Calculated properties

We ran DFT (r2SCAN) on Ir₄Pt₂NiPdSi₈ in Cm, No. 8 (remark: doubtful: it includes the strain energy of another functional's geometry) and found that its energy of mixing from Ir2PtPdSi4 and Ir2PtNiSi4 in the Pm structure is 0.867 meV/atom.